DFT results

- a-InGaZnO₄ obtained at a quenching rate of 270 K ps⁻¹, O atom (bonded to 2 Ga and 1 Zn; 3.79 Å from the defect) at an O vacancy (charge 0; the missing O was bonded to 2 In and 1 Ga; nearest metals Ga at 1.1 Å, In at 2.0 Å, In at 3.0 Å, Zn at 3.2 Å and In at 3.6 Å): DFT (r2SCAN) (remark: not checked against measurements; a learned potential made the glass; includes a lasting rearrangement of the glass; with the core hole its sign may differ) initial-state ΔBE(O 1s) vs. the O mean in the defect-free film -0.15 eV, ΔEB(O 1s, initial state) with respect to the same site in the defect-free cell -0.18 eV